- SrCa4Te5 (I4/mmm): GW (G0W0@r²SCAN) calculated minimum direct band gap 3.21 eV, QP renormalization factor Z_VBM 0.79, spectral weight of the quasiparticle peak at the CBM 0.80, calculated band gap including spin-orbit coupling 2.89 eV, calculated min. direct gap (incl. SOC) 2.93 eV
- Ti3AuC (P2_1/m): DFT-r2SCAN N(EF) including spin-orbit coupling 0.59 per eV per atom
- ZrCoIn5 (P4/mmm): DFT-r2SCAN rigidity modulus 41.2 GPa, Young modulus 108 GPa, Poisson's ratio ν 0.30, density 8.26 g/cm3, B 91.5 GPa, universal anisotropy 0.14
- BaAg(SeO3)2 (C2/c): DFT-r2SCAN mean atomic volume 17.7 Å³/atom
- La3Cr2CmV2O12 (Pmm2): r²SCAN+U absolute value of the nuclear quadrupole coupling constant of vanadium 9.34 MHz, position of the highest-frequency peak in the vanadium NQR spectrum 1.94 MHz
- Ra3SrPo4 (Cmmm): r²SCAN+rVV10 shifted to the HSE06 gap n(0) 2.47, high-frequency dielectric constant ε∞ 6.09, real refractive index (589 nm) 2.79, long-wavelength birefringence 0.004, optical birefringence at 589 nm 0.010, photon energy hν at the 1 per micron onset of direct absorption 2.33 eV
- V2Fe3Al3 (Immm): DFT-r2SCAN volume dependence of the magnetic moment, ∂ln m/∂ln V 2.34, B 123 GPa
- TaNbZn4 (F-43m): DFT-r2SCAN ⟨V_Bader⟩(Ta) 17.5 Å3, ⟨V_Bader⟩(Nb) 16.4 Å3, ⟨V_Bader⟩(Zn) 13.5 Å3